WC predicts that the (010) surface of SnSi2 in Imm2 (12.4 Å film, hydrogen-capped) (remark: doubtful: it includes the strain energy of another functional's geometry) has a γ (relative to bulk and molecular H$_{2}$) of 0.234 J m⁻².

MACE-MPA-0 (machine-learned potential) predicts that the (10-10) surface of wurtzite SiGe in P63mc (13.6 Å film, hydrogen-capped) has a γ (relative to bulk and molecular H$_{2}$) of 0.143 J m⁻².

r2SCAN predicts that the elemental silicon (1 1 1) surface (12.6 Å thick hydrogen-passivated film) (remark: doubtful: it includes the strain energy of another functional's geometry) has a γ (relative to bulk and molecular H$_{2}$) of 0.125 J m⁻².

r2SCAN gives the germanium (1 1 0) surface (6.1 Å thick hydrogen-passivated film) a γ (relative to bulk and molecular H$_{2}$) of 0.331 J m⁻².

rev-vdW-DF2 predicts that the 2H-carborundum (10$\bar{1}$0) surface (13.3 Å thick hydrogen-passivated film) (remark: doubtful: it includes the strain energy of another functional's geometry) has a γ (relative to bulk and molecular H$_{2}$) of 0.206 J m⁻².

MACE-MPA-0 (machine-learned potential) gives the rhombohedral SnSi$_{3}$ (11$\bar{2}$0) surface in R3m (6.1 Å thick hydrogen-passivated film) a γ (relative to bulk and molecular H$_{2}$) of 0.080 J m⁻².

r2SCAN predicts that the trigonal SnSi$_{2}$Ge$_{3}$ (11$\bar{2}$0) surface in P3m1 (4.1 Å thick hydrogen-passivated film) has a γ (relative to bulk and molecular H$_{2}$) of 0.219 J m⁻².

PW91 predicts that the hexagonal SnGe (11$\bar{2}$0) surface in P6$_{3}$mc (6.5 Å thick hydrogen-passivated film) has a γ (relative to bulk and molecular H$_{2}$) of 0.303 J m⁻².

PET-MAD-S 1.6+D3(BJ) (machine-learned potential) gives the (10$\bar{1}$1) surface plane of hexagonal diamond (carbon) (6.8 Å thick hydrogen-passivated film) a γ (relative to bulk and molecular H$_{2}$) of -0.698 J m⁻².

PBEsol predicts that the trigonal Sn$_{3}$Ge$_{2}$Si (11$\bar{2}$0) surface in P3m1 (8.6 Å thick hydrogen-passivated film) has a γ (relative to bulk and molecular H$_{2}$) of 0.233 J m⁻².